Compound; Symmetry; Theory; Density of states within about 0.4 eV of the Fermi level [states/eV per atom]
Mg2Au2Ag; #127; v2-sregTM; 0.306
Pt2NiCu5; #55; vdW-DF2; 0.706